{"formula": "(110)-oriented intermetallic HfPd₅In₄ surface", "sg": "No. 123", "case": "7.0 Å thick", "xc": "r2SCAN+SOC", "remark": "doubtful", "density of states within about 0.2 eV of the Fermi energy [states/eV per atom]": 0.524}
{"formula": "(100)-oriented intermetallic Hf₃CoGa₃ surface", "sg": "No. 12", "case": "9.3 Å thick", "xc": "r2SCAN+rVV10", "density of states within about 0.2 eV of the Fermi energy [states/eV per atom]": 0.624}
{"formula": "intermetallic Ga₂Al₃", "sg": "No. 166", "xc": "MGGAC", "density of states within about 0.2 eV of the Fermi energy [states/eV per atom]": 0.343}
{"formula": "CaLa2Ir", "case": "(11-20) film, about 8 Å thick (on the ordered crystal's own axes), with Sr for the outermost Ca", "xc": "HISS", "density of states within about 0.2 eV of the Fermi energy [states/eV per atom]": 0.924}
{"formula": "(111)-oriented intermetallic EuPd₃ surface", "sg": "No. 221", "case": "7.1 Å thick", "xc": "HSE", "remark": "doubtful", "density of states within about 0.2 eV of the Fermi energy [states/eV per atom]": 0.365}
{"formula": "hafnium gallium carbide (Hf₂GaC)", "sg": "No. 166", "xc": "HSE12", "density of states within about 0.2 eV of the Fermi energy [states/eV per atom]": 0.215, "average Fermi velocity [10⁵ m/s]": 7.717}
{"formula": "Co6Ga5Al", "sg": "Cmmm", "case": "(010) surface, 12.0 Å film", "xc": "HSE", "density of states within about 0.2 eV of the Fermi energy [states/eV per atom]": 0.298}
{"formula": "intermetallic NbNi₂Al", "sg": "No. 123", "xc": "HSE", "density of states within about 0.2 eV of the Fermi energy [states/eV per atom]": 0.493, "average Fermi velocity [10⁵ m/s]": 5.740}
{"formula": "Y2NiIn", "case": "(110) film, about 7 Å thick (on the ordered crystal's own axes)", "xc": "rMS-RPBEl", "density of states within about 0.2 eV of the Fermi energy [states/eV per atom]": 0.836}
{"formula": "(010)-oriented intermetallic Sr₄Ag surface", "sg": "No. 43", "case": "7.5 Å thick", "xc": "GGA-PBEsol", "density of states within about 0.2 eV of the Fermi energy [states/eV per atom]": 0.950}
{"formula": "PdAg", "sg": "P-6m2", "xc": "HSE", "density of states within about 0.2 eV of the Fermi energy [states/eV per atom]": 0.360, "average Fermi velocity [10⁵ m/s]": 7.747}
{"formula": "(110)-oriented intermetallic RhCu₄Al₅ surface", "sg": "No. 83", "case": "9.3 Å thick", "xc": "HISS", "density of states within about 0.2 eV of the Fermi energy [states/eV per atom]": 0.248}
{"formula": "indium aluminum antimonide (In₃AlSb₄)", "sg": "No. 12", "case": "(100) surface, 7.0 Å thick", "xc": "HSE", "remark": "doubtful", "density of states within about 0.2 eV of the Fermi energy [states/eV per atom]": 0.252}
{"formula": "Fe3Al2", "sg": "Fdd2", "xc": "LDA", "density of states within about 0.2 eV of the Fermi energy [states/eV per atom]": 0.756, "degree of spin polarisation around EF [%]": -41.09, "maximum atom-resolved spin moment [μB]": 2.210}
{"formula": "nickel zinc germanide (Ni₆Zn₂Ge)", "sg": "No. 189", "case": "(101̄0) surface, 11.7 Å thick", "xc": "r²SCAN", "density of states within about 0.2 eV of the Fermi energy [states/eV per atom]": 0.794}
{"formula": "NbSiSb", "sg": "No. 129", "xc": "GGA-PBEsol", "density of states within about 0.2 eV of the Fermi energy [states/eV per atom]": 0.177, "G_Hill [GPa]": 109.4, "E_VRH [GPa]": 263.0, "second-order elastic constant C11 [GPa]": 266.7, "second-order elastic constant C12 [GPa]": 93.30, "second-order elastic constant C13 [GPa]": 81.89}